{"compound": "FrTi₃O₆", "space_group": "P2₁/m", "method": "DFT (r2SCAN)", "density [g/cm³]": 5.00, "energy above competing phases [meV/atom]": 13, "states at Fermi level [per eV per atom]": 0.25}
{"compound": "CsThAu₂Sb₂", "space_group": "P6₃/mmc", "method": "DFT (r2SCAN)", "density [g/cm³]": 8.76, "energy above competing phases [meV/atom]": -35, "cohesive energy [eV/atom]": 3.87, "states at Fermi level [per eV per atom]": 0.38}
{"compound": "LuV₃₁C₃₁H", "space_group": "Cm", "method": "DFT (r2SCAN)", "density [g/cm³]": 6.11, "energy above competing phases [meV/atom]": 87, "cohesive energy [eV/atom]": 6.58, "states at Fermi level [per eV per atom]": 0.52}
{"compound": "Hf₃Os₂Bi₂", "space_group": "I4/mmm", "method": "DFT (r2SCAN)", "density [g/cm³]": 14.17, "energy above competing phases [meV/atom]": 35, "cohesive energy [eV/atom]": 6.20, "states at Fermi level [per eV per atom]": 0.26}